First-principles data

coincidence interface of Mo(110) with β-Si3N4(0001), 15:2 heterointerface supercell, azimuthal angle 19.5°, misfit strain of 3.6% and 1.5% accommodated in Si3N4
functional: r2SCAN
remark: not checked against measurements; an idealized interface; the partner is strained, as a thick film wouldn't be; a lower structure may exist
work of cleaving inside the Mo, leaving its interfacial layer attached: 5.85 J m-2

coincidence interface of Mo(110) with N-terminated wurtzite AlN(000-1), 6:5 heterointerface supercell, azimuthal angle 19.5°, misfit strain of 1.4% and -0.6% accommodated in AlN
functional: RPBE
remark: not checked against measurements; an idealized interface
work of cleaving inside the Mo, leaving its interfacial layer attached: 4.81 J m-2